## reaction Ta(CH3C(CH2)(CH3)N)(N(CH3)2)3* → Ta(N(CH3)2)3* + CH3C(CH2)(CH3)N* on N-terminated ε-TaN(10-11)
harmonic transition-state theory on rev-vdW-DF2 results
remark: this method missed its lab check on barriers
log₁₀ of the forward rate constant k_f (s⁻¹) at 200 °C: -2.8
log₁₀ of the forward rate constant k_f (s⁻¹) at 300 °C: -0.1
log₁₀ of the forward rate constant k_f (s⁻¹) at 400 °C: 1.9
log10 k_b (s⁻¹ per site, unit coverages) at 300 °C: -11.7